Calculated properties

[r2SCAN+rVV10] short-circuited TiN(111)/Hf0.5Zr0.5O2(001)/TiN(111) capacitor with a polar Pca2_1 film and N-terminated electrodes, 10 cation planes thick, ordered alloy, rock-salt TiN strained to fit the film, abrupt single-domain model, polarization counted from cubic fluorite, at the interface that the polarization points toward (remark: not checked against measurements; an electrode reconstructed; the film reconstructed here): distance from the film's outermost cations to the electrode's first plane = 2.15 Å, buckling of the electrode's first plane = 0.13 Å, Bader charge of the nearer half of the electrode = -3.32 e/nm², mean Bader charge of the film's outermost O = -1.26 e, greatest height of the film's O beyond its outermost cations = 0.55 Å